MACE-MPA-0 (machine-learned potential) gives Pd2GeSi [P21/m, No. 11] (strained +3% in shear between [001] and [100]) an energy relative to the unstrained structure of 3.400 meV atom⁻¹ and a shearing stress of 2.333 GPa. DFT-PBEsol gives the titanium bismuth iron oxide TiBiFe2O6 [R3, No. 146] (-0.75% uniaxial deformation along [0001]) (remark: not the ground state) a lattice parameter along the a axis of 5.306 Å, a unit-cell edge length c of 14.08 Å, a density of 6.741 g/cm³, a mean distance to the closest neighbouring atom of 1.981 Å, a shortest Fe–X distance (X in the first shell) of 1.948 Å and a first-shell Fe bond distance (max.) of 2.174 Å.